First-principles data

Compound & Symmetry & System & Method & Remark & Result \\
\hline
Cu (111), bare & - & bis(cyclopentadienyl)ruthenium adsorbed on a full inhibitor layer of acetylacetone (enol) (bound by Hacac → C5H7O2* + ½ H2; 2.7 per nm²), less one molecule per cell,, 1.48 nm² cell & transition-state theory on r²SCAN+rVV10 & not checked against measurements; with estimated vibrations & activation energy of non-dissociative desorption at 250 °C (Arrhenius) 0.91 eV; log₁₀ of the Arrhenius prefactor for desorption of the intact molecule, in s⁻¹, at 250 °C 16.3; log10 of the molecular desorption rate constant in s⁻¹ at 150 °C 5.5; log10 of the molecular desorption rate constant in s⁻¹ at 250 °C 7.6; log10 of the molecular desorption rate constant in s⁻¹ at 350 °C 9.0 \\
tetragonal LaPt$_{2}$Si$_{2}$ & P4/nmm, no. 129 & r2SCAN structure & r²SCAN+SOC + Boltzmann transport with a constant mean free path & the same calculation in r2SCAN missed its lab check; the mean Hall coefficient's sign depends on the scattering that is assumed; so anisotropic that a polycrystal's value can lie far from the mean & ordinary Hall coefficient for B ∥ a and ω$_{cτ}$ ≪ 1 at 295 K (R$_{H}$ < 0 for electrons) -2.83 ×10⁻¹⁰ m³/C; low-field ordinary Hall coefficient R$_{H}$ at 295 K for B ∥ c 0.229 ×10⁻¹⁰ m³/C; ordinary Hall coefficient R$_{0}$ in the weak-field limit at 295 K, averaged over directions (negative for electron-like carriers) -1.81 ×10⁻¹⁰ m³/C \\
hydrogen-passivated Si(100)-2×1 surface with a single H on every dimer atom & - & surface Si atom (bonded to 3 Si, and to O of the adsorbate; level with the adsorbate-free surface's top heavy atom) beside reacted 2,2,6,6-tetramethyl-3,5-heptanedione (enol) (turned into C11H21O2 (with H from the slab, on Si)), coverage 0.42 per nm² & r²SCAN on r²SCAN+rVV10 geometries & other products may be lower & Si Bader charge (ground state) 0.87 e; Bader charge on core-ionised Si, counting the hole's positive charge -0.25 e \\
wurtzite ZnO & P63mc & interstitial Na & HSE06 & a lower state may be missing; this method missed its lab check & highest thermodynamically stable charge state 1 e; lowest stable charge state q 0.00 e \\
B2 ScAg & - & r2SCAN structure & r²SCAN+SOC & - & ρ₀λ figure of merit in the constant-mean-free-path approximation 9.95 ×10⁻¹⁶ Ω m² \\
gaseous Se(iBu)2 & - & - & PBE0-D3(BJ) & - & permanent dipole moment 1.63 D; HOMO eigenvalue -5.96 eV; calculated frontier orbital energy gap 5.71 eV; ZPE 642.9 kJ/mol; standard molar entropy at 298 K 461 J/(mol K); harmonic wavenumber of the strongest infrared band 3118 cm⁻¹ \\
B2 nickel monoaluminide & - & phosphorus replacing aluminum & PBEsol & not checked against measurements & formation energy change ΔE$_{form}$ for a -1.5% hydrostatic change in cell volume -33 meV; formation energy change ΔE$_{form}$ for a +1.5% hydrostatic change in cell volume 31 meV; ΔE$_{f}$ at -2% biaxial strain in the (001) plane -39 meV; ΔE$_{f}$ at +2% biaxial strain in the (001) plane 14 meV; strain-induced shift in formation energy, uniaxial stress along [100], ε = -1% -8 meV; strain-induced shift in formation energy, uniaxial stress along [100], ε = +1% 2 meV \\
pair of neutral S and Bi atoms in vacuum & - & lowest electronic state found, relative to the separate atoms & scalar-relativistic MP2 & not checked against measurements; lacks spin-orbit coupling, which matters here; less sure, as one determinant describes the pair poorly & interaction energy ΔE$_{int}$ at 2.2 Å -2.474 eV \\
a proton bound to O at the 180° domain wall on (100) in tetragonal PbTiO3 & - & with a and b clamped to SrTiO3, charge +1, defect at (0.5, 0.5, 0) of the non-polar parent's cell, one defect per 65 Å² of wall, wall moving held flat & r²SCAN+rVV10 & not checked against measurements & intrinsic domain-wall motion barrier (no defect) for the same wall area 0.317 eV \\
H_O in a-GaZnO (Ga:Zn = 1:1) & - & - & DD-PBE0 & a learned potential made the glass; not checked against measurements & σ(ΔE) over sites per H for vacancy filling from H$_{2}$(g), q$_{empty}$ = 0, q$_{filled}$ = +1, E$_{F}$ = E$_{CBM}$ 0.29 eV; σ(ΔE) over sites per H for vacancy filling from H$_{2}$(g), q$_{empty}$ = +2, q$_{filled}$ = +1, E$_{F}$ = E$_{CBM}$ 0.58 eV \\
4H-silicon carbide & - & hydrogen–nitrogen complex (H$_\text{i}$–N$_\text{C}$), on the quasi-cubic site of C, net spin 1 μB at charge +1 and 0 μB at charge 0 & HISS & one charge is never the lowest (negative U); such values missed their lab check & E$_{rel}$ (q = +1, from the q = 0 geometry) 0.81 eV; Huang–Rhys S of the final charge state +1 after a vertical transition at the geometry of charge state 0 12; energy of the effective phonon mode at charge +1, 1D configuration coordinate for the +1/0 transition 64 meV; E$_{rel}$ (q = 0, from the q = +1 geometry) 1.03 eV; Huang–Rhys S of the final charge state 0 after a vertical transition at the geometry of charge state +1 13; energy of the effective phonon mode at charge 0, 1D configuration coordinate for the +1/0 transition 78 meV \\
a-SiO$_{2}$ functionalized with OH at 4.1 groups/nm² & - & surface O atom (bonded to Si, and to Hf of the adsorbate; 0.2 Å below the adsorbate-free surface's top heavy atom; one of 3 alike) beside the adsorbed product of the step O-H* + (O)2Hf(NEtMe)2* → (O)3Hf(NEtMe)* + HNEtMe (earlier: Hf(NEtMe)4 binds at O-H and loses NEtMe as HNEtMe, then the grafted group loses NEtMe as HNEtMe to another O-H), coverage 0.69 per nm² & r²SCAN ΔSCF on r²SCAN+rVV10 geometries & its lab check passed, but had no case like this; one small patch, and a learned potential made the glass; the surface is metastable, as it has a lower form; the product may have lower forms & O 1s BE (vs. E$_{vac}$ of the adsorbate-free surface, one-point calibration to experiment) 536.95 eV; O 1s core-level shift with respect to the substrate line -1.26 eV; initial-state term of ΔE$_{B}$(O 1s) relative to the substrate line -0.77 eV; O 1s XPS shift due to final-state effects, measured from the substrate's own peak -0.49 eV \\